Calculated properties

DFT-PBEsol predicts that Hf substituting for Al in B2 RuAl (Pm-3m) (1 in 16) has a DOS within ~0.4 eV of E_F of 0.748 states/eV per atom. rVV10 predicts that Zr₃Te₂ (I4/mmm, tetragonal) has a DOS within ~0.4 eV of E_F of 0.793 states/eV per atom.